DFT results

HSE06 + transition-state theory with r2SCAN prefactors predicts that H at an interstitial site in amorphous In-Sn-Zn oxide (In:Sn:Zn = 4:1:1 at. ratio) (150-atom supercell, sample 2) (remark: a learned potential made the glass; the activation energy is too high, to judge by measurements on In-Ga-Zn oxides) has a log10 of the defect's diffusivity in cm²/s (charge +1, at 100 °C) of -16.7, a log10 of the defect's diffusivity in cm²/s (charge +1, at 200 °C) of -13.4, a log10 of the defect's diffusivity in cm²/s (charge +1, at 300 °C) of -11.3 and a log10 of the defect's diffusivity in cm²/s (charge +1, at 400 °C) of -9.9.
HSE06 + transition-state theory with r2SCAN prefactors gives interstitial H in amorphous In-Ga-Sn oxide (In:Ga:Sn = 4:1:1) (155-atom sample no. 3) (remark: a learned potential made the glass; the activation energy is too high, to judge by measurements on In-Ga-Zn oxides; the highest saddle's energy is only estimated) a log10 of the defect's diffusivity in cm²/s (charge +1, at 100 °C) of -18.9, a log10 of the defect's diffusivity in cm²/s (charge +1, at 200 °C) of -15.2, a log10 of the defect's diffusivity in cm²/s (charge +1, at 300 °C) of -12.8 and a log10 of the defect's diffusivity in cm²/s (charge +1, at 400 °C) of -11.1.
HISS + transition-state theory with r2SCAN prefactors predicts that H at an interstitial site in amorphous In-Sn-Zn oxide (In:Sn:Zn = 1:1:1 at. ratio) (sample mean) (remark: a learned potential made the glass; the activation energy is too high, to judge by measurements on In-Ga-Zn oxides) has a log10 of the defect's diffusivity in cm²/s (charge +1, at 100 °C) of -21.5, a log10 of the defect's diffusivity in cm²/s (charge +1, at 200 °C) of -17.2, a log10 of the defect's diffusivity in cm²/s (charge +1, at 300 °C) of -14.4 and a log10 of the defect's diffusivity in cm²/s (charge +1, at 400 °C) of -12.4.
HSE06 + transition-state theory with r2SCAN prefactors predicts that H at an interstitial site in amorphous In-Hf-Zn oxide (In:Hf:Zn = 3:1:2 at. ratio) (145-atom supercell, sample 5) (remark: a learned potential made the glass; the activation energy is too high, to judge by measurements on In-Ga-Zn oxides) has a log10 of the defect's diffusivity in cm²/s (charge +1, at 100 °C) of -18.4, a log10 of the defect's diffusivity in cm²/s (charge +1, at 200 °C) of -14.9, a log10 of the defect's diffusivity in cm²/s (charge +1, at 300 °C) of -12.6 and a log10 of the defect's diffusivity in cm²/s (charge +1, at 400 °C) of -11.0.
HISS + transition-state theory with r2SCAN prefactors predicts that interstitial H in amorphous In-Al-Zn oxide (In:Al:Zn = 3:1:2) (154-atom sample no. 6) (remark: a learned potential made the glass; the activation energy is too high, to judge by measurements on In-Ga-Zn oxides) has a log10 of the defect's diffusivity in cm²/s (charge +1, at 100 °C) of -16.4, a log10 of the defect's diffusivity in cm²/s (charge +1, at 200 °C) of -13.3, a log10 of the defect's diffusivity in cm²/s (charge +1, at 300 °C) of -11.2 and a log10 of the defect's diffusivity in cm²/s (charge +1, at 400 °C) of -9.8.
HISS + transition-state theory with r2SCAN prefactors predicts that hydrogen interstitial defect in a-Sn-Zn-O, Sn/Zn = 1/2 (sample mean) (remark: a learned potential made the glass; the activation energy is too high, to judge by measurements on In-Ga-Zn oxides) has a log10 of the defect's diffusivity in cm²/s (at 100 °C, Fermi level at the conduction band minimum, with trapping at charge -1) of -20.1, a log10 of the defect's diffusivity in cm²/s (at 200 °C, Fermi level at the conduction band minimum, with trapping at charge -1) of -16.1, a log10 of the defect's diffusivity in cm²/s (at 300 °C, Fermi level at the conduction band minimum, with trapping at charge -1) of -13.4 and a log10 of the defect's diffusivity in cm²/s (at 400 °C, Fermi level at the conduction band minimum, with trapping at charge -1) of -11.6.
HSE06 + transition-state theory with r2SCAN prefactors gives a-InGaZnO4 (cooled at 270 K/ps) with interstitial H (168-atom supercell, sample 8) (remark: a learned potential made the glass; the activation energy is too high, to judge by measurements) a log10 of the defect's diffusivity in cm²/s (at 100 °C, Fermi level at the conduction band minimum, with trapping at charge -1) of -15.8 and a log10 of the defect's diffusivity in cm²/s (at 200 °C, Fermi level at the conduction band minimum, with trapping at charge -1) of -12.8.
DD-PBE0 + transition-state theory with r2SCAN prefactors gives interstitial H in amorphous In-Ga-Zn oxide (In:Ga:Zn = 2:3:1) (174-atom sample no. 6) (remark: a learned potential made the glass; the activation energy is too high, to judge by measurements) a log10 of the defect's diffusivity in cm²/s (charge +1, at 100 °C) of -19.4, a log10 of the defect's diffusivity in cm²/s (charge +1, at 200 °C) of -15.7, a log10 of the defect's diffusivity in cm²/s (charge +1, at 300 °C) of -13.3 and a log10 of the defect's diffusivity in cm²/s (charge +1, at 400 °C) of -11.6.
HSE06 (relaxed in HSE06) + transition-state theory with r2SCAN prefactors predicts that hydrogen interstitial defect in a-Ga-Zn-O, Ga/Zn = 1/2 (156-atom supercell, sample 6) (remark: a learned potential made the glass; the activation energy is too high, to judge by measurements) has a log10 of the defect's diffusivity in cm²/s (at 100 °C, Fermi level at the conduction band minimum, with trapping at charge -1) of -15.2, a log10 of the defect's diffusivity in cm²/s (at 200 °C, Fermi level at the conduction band minimum, with trapping at charge -1) of -12.3, a log10 of the defect's diffusivity in cm²/s (at 300 °C, Fermi level at the conduction band minimum, with trapping at charge -1) of -10.4 and a log10 of the defect's diffusivity in cm²/s (at 400 °C, Fermi level at the conduction band minimum, with trapping at charge -1) of -9.1.
HISS + transition-state theory with r2SCAN prefactors gives hydrogen interstitial defect in a-In-Sn-O, In/Sn = 5/1 (155-atom supercell, sample 4) (remark: a learned potential made the glass; the activation energy is too high, to judge by measurements on In-Ga-Zn oxides) a log10 of the defect's diffusivity in cm²/s (charge +1, at 100 °C) of -21.6, a log10 of the defect's diffusivity in cm²/s (charge +1, at 200 °C) of -17.3, a log10 of the defect's diffusivity in cm²/s (charge +1, at 300 °C) of -14.5 and a log10 of the defect's diffusivity in cm²/s (charge +1, at 400 °C) of -12.5.
HISS + transition-state theory with r2SCAN prefactors predicts that hydrogen interstitial defect in a-In-Si-O, In/Si = 14/1 (sample mean) (remark: a learned potential made the glass; the activation energy is too high, to judge by measurements on In-Ga-Zn oxides) has a log10 of the defect's diffusivity in cm²/s (charge +1, at 100 °C) of -18.8, a log10 of the defect's diffusivity in cm²/s (charge +1, at 200 °C) of -15.1, a log10 of the defect's diffusivity in cm²/s (charge +1, at 300 °C) of -12.7 and a log10 of the defect's diffusivity in cm²/s (charge +1, at 400 °C) of -11.0.
HSE06 (relaxed in HSE06) + transition-state theory with r2SCAN prefactors gives H at an interstitial site in amorphous In-Ga-Zn oxide (In:Ga:Zn = 1:3:6 at. ratio) (154-atom supercell, sample 3) (remark: a learned potential made the glass; the activation energy is too high, to judge by measurements) a log10 of the defect's diffusivity in cm²/s (at 300 °C, Fermi level at the conduction band minimum, with trapping at charge -1) of -11.7.